Calculated properties

We ran r²SCAN+rVV10 on rubidium platinum sulfide (Rb2Pt3S4) (space group Fmmm) and found that its elastic constant C11 is 72.5 GPa, its elastic constant C12 is 47.4 GPa, its elastic constant C13 is 13.4 GPa, its elastic constant C22 is 76.2 GPa, its elastic constant C23 is 20.7 GPa and its elastic constant C33 is 33.2 GPa.
When O6RuSb2 (space group P4_2/mnm) is calculated with r²SCAN, the V/N is 11.7 Å³ per atom.